Formula & Symmetry & System & Theory & Remark & Result \\
\hline
Ge8SSe7 & Pm & +1.5% biaxial strain in the (001) plane & LAK & - & hole mass (harmonic mean over directions) 0.425 m_e \\
Mn2 Si1 Sn1 & P6̄m2 & - & revTPSS & - & net magnetic moment 1.00 μB/atom \\
S3 Sn2 Te1 & Ima2 & - & MACE-MPA-0 (machine-learned potential) & - & volume 26.6 Å³/atom \\
C2 Ge1 Re4 Si1 Y2 & Amm2 & - & SCAN & - & density of states within about 0.2 eV of the Fermi level 0.445 states/eV per atom \\
Mn1 Sb1 & P6₃/mmc & under 7.5 GPa pressure & TPSS & - & calculated band gap 0.00 eV \\
Au1 Cu3 O2 & R3̄m & - & SevenNet-l3i5 (machine-learned potential) & without LO-TO splitting & highest zone-center phonon frequency 614 cm-1 \\
Ga1 N2 Sc1 & P3m1 & +5.4% shear deformation between [112̄0] and [0001] & r²SCAN & - & hole mass (harmonic mean over directions) 0.925 m_e; energy relative to the unstrained cell 6.712 meV/atom; shear stress 3.041 GPa \\
Al1 Ga1 In2 S6 & R3 & - & MACE-MPA-0 (machine-learned potential) & - & elastic constant C44 11.59 GPa; Poisson's ratio (Hill average) 0.389; longitudinal speed of sound in a polycrystal 4.720 km/s; transverse speed of sound in a polycrystal 2.009 km/s; elastic Debye temperature 247.7 K \\
Ba2 O6 Pb1 Zr1 & I4/m & - & PBEsol & without LO-TO splitting & highest zone-center phonon frequency 719 cm-1 \\
Lu3 Ni6 Si2 & Im3̄m & - & PBE & - & largest spin moment on one atom 0.000 μB \\
Sn1 Te4 Zr1 & - & isolated sheet, -1% equibiaxial in-plane strain & revPBE & - & work function 5.11 eV \\
Ir2 Si1 & P6₃/mmc & under 5 GPa pressure & r²SCAN & - & lowest optical phonon at the zone centre (negative if imaginary) -160.4 cm⁻¹ \\
KBiHf2O6 & P4/mmm & - & r²SCAN & - & calculated band gap 2.66 eV \\
Hf2 N5 Ti3 & C2/m & - & r²SCAN & - & lattice constant a 10.24 Å; lattice constant b 3.093 Å; lattice constant c 7.549 Å; density 9.078 g/cm³; mean distance to the nearest neighbour 2.122 Å; β of the conventional cell 119.2 ° \\
Mg6Zn2AlN & P4/mmm & - & PBE+D3 & doubtful & density of states within about 0.2 eV of the Fermi level 0.459 states/eV per atom \\
Cr1 N3 Nb1 Ti1 & P3m1 & under biaxial strain of -1% in the (0001) plane & optB88-vdW & - & calculated band gap 0.00 eV \\
C1 Se1 W1 & - & isolated sheet, +3% equibiaxial in-plane strain & PBE & - & ionization energy 4.19 eV \\
Al2 As1 Ga6 P7 & P3m1 & - & PET-OMAD-S (machine-learned potential) & - & formation energy -0.42 eV/atom \\
InAlP2 & R3m & -2.4% uniaxial strain along [11-20] & LDA & - & mean electron effective mass 0.36 m_e \\
Hf1 S1 Se1 & - & isolated sheet, +1.6% equibiaxial in-plane strain & PBEsol & - & calculated band gap 0.69 eV \\
Ni3Au3Sn2 & R-3m & - & optB86b-vdW & - & density of states within about 0.2 eV of the Fermi level 0.456 states/eV per atom \\
I1 P1 W1 & P6̄m2 & - & PBE+D3(BJ) & - & density of states within about 0.2 eV of the Fermi level 0.554 states/eV per atom \\
SnAl2HfO6 & P4/mmm & at 4 GPa & AM05 & - & calculated band gap 1.54 eV \\
In5AlP6 & P-4m2 & - & PET-MAD-S 1.6 (machine-learned potential) & - & formation energy -0.42 eV/atom \\